DFT results

r2SCAN gives NpAs2 in P4/nmm a crystal density of 9.74 g/cc.

r2SCAN predicts that tetragonal Sn3ZnAu4Sr2 in No. 115 has a crystal density of 9.54 g/cc.

r2SCAN gives monoclinic InVO8Se2 in No. 6 a crystal density of 4.45 g/cc. Experiment gives InVO8Se2 (Pm) a density of 4.498 g/cm³ (calculated from cell, X-ray diffraction).

r2SCAN predicts that PuMoB4 in Pbam has a crystal density of 9.91 g/cc.